DFT results

We ran PBEsol+DMFT on a sheet of FeGeOSe (Pca21) (1 layer) (remark: not the ground state) and found that its calculated bandgap is 1.85 eV.

We ran PET-OMAD-S (machine-learned potential) on the Bi_Sn defect (site 1 of 3) in Sn4Ga3MgSr2 (C222) (1 in 12) (remark: doubtful) and found that its substitution energy is 0.35 eV.

We ran r²SCAN on the (010) surface of Co6Ga5Al (Cmmm) (6.0 Å film) and found that its average nearest-neighbor distance is 2.423 angstrom, its slab thickness between the outermost nuclei is 4.310 angstrom and its min. internuclear distance is 2.381 angstrom.

We ran PBEsol on the (100) surface of ordered In0.6Al0.4P (C2) (18.1 Å film) and found that its specific surface energy is 1.41 J/m^2.

When the (100) surface of PdAu3In2 (C2/m) (12.0 Å film) is calculated with r²SCAN (remark: doubtful: it includes the strain energy of another functional's geometry), the specific surface energy is 0.93 J/m^2.

When BiHfCa2O6 (C2/m) is calculated with r²SCAN, the mean atomic volume is 13.8 Å³/atom.

When SnGe7Si4 (Pm) is calculated with SOGGA11, the calculated energy separation between the highest filled and lowest empty states is 0.000 eV.

When the Cd_Cu defect in CuCaAs (P31m) (1 in 9) is calculated with PET-OMat-S (machine-learned potential), the substitution energy is 0.28 eV.

When the I_Te defect in CdCu2GeS2Te2 (C2) (1 in 8) is calculated with r²SCAN, the cell parameter a is 12.59 angstrom, the b is 5.856 angstrom, the length of lattice vector c is 5.849 angstrom, the average nearest-neighbor distance at the 4-coordinate dopant site is 2.856 angstrom and the change in average atomic volume is 1.471 %.

We ran r²SCAN on ZrHf2Se (Cmcm) and found that its formation energy per atom is -0.70 eV per atom.

When a (100) film of ScNiSn (about 10 Å thick, with Si for the outermost Sn) is calculated with r²SCAN, the density of states N(E) averaged over approximately EF ± 0.2 eV is 0.515 states/eV per atom.

When the Co_Mn defect in NiMnSrAs2 (I-4m2) (1 in 5) is calculated with PBEsol, the substitution energy is -0.02 eV.

When the (010) surface of Zr2MnIn2S6 (C2/m) (5.4 Å film) is calculated with HISS (remark: not the ground state), the magnetic moment per atom is 0.27 μB/atom.

When Zn4PdHf (P4/mmm) is calculated with HISS, the density of states N(E) averaged over approximately EF ± 0.2 eV is 0.372 states/eV per atom.

We ran PET-OMat-S (machine-learned potential) on Sc9SbGe6 (P-6) (close pair) and found that its pair interaction energy (negative = attractive) is 0.522 eV.

When P substituting for O (2-fold site) in K3DyV2O8 (P-3m1) (12.5% P) is calculated with HSE06 (remark: not the ground state; doubtful: the run may have ended in a false, metastable or unconverged electronic or spin state), the calculated largest Eg near the Fermi energy is 1.990 eV, the calculated energy separation between the highest filled and lowest empty states is 0.257 eV and the highest spin magnetic moment among all atomic sites is 5.133 Bohr magnetons.

When the Mn_Cu defect in WSnCu6Se8 (F-43m) (1 in 24) is calculated with LDA, the net spin magnetization integrated over the cell is 4.092 Bohr magnetons and the highest spin magnetic moment among all atomic sites is 3.566 Bohr magnetons.

We ran optB88-vdW on a thin (010)-oriented layer of Rh3ScY2 (about 14 Å thick ({110} on the underlying cubic axes), with Co for the outermost Rh) and found that its calculated bandgap is 0.00 eV.

When the (010) surface of HfGeN2O (Cc) (6.2 Å film) is calculated with LDA (remark: doubtful: the cells may differ in a second way, such as a distortion that only some of them made, so their differences needn't come from the stated change), the calculated bandgap is 1.99 eV.

We ran r²SCAN on the (110) surface of In2NiPd (Fm-3m) (4.5 Å film) and found that its specific surface energy is 0.95 J/m^2.

When the S_Se (q = 0) defect (next to 4 Zn) in ordered Cd0.4Zn0.6S0.4Se0.6 (Cm) (30-atom cell) is calculated with r²SCAN, the average nearest-neighbor outward relaxation at the defect site is -0.086 angstrom and the maximum host-atom displacement is 0.090 angstrom.

We ran r²SCAN on TlScO2 (Ima2) and found that its mean atomic volume is 18.1 Å³/atom.

We ran PBEsol on the (001) surface of CmAs (Fm-3m) (8.7 Å film) and found that its specific surface energy is 0.78 J/m^2.

When the Mo_Ta defect in TaGe2 (P3_212) (1 in 9) is calculated with r²SCAN, the substitution energy is 0.50 eV.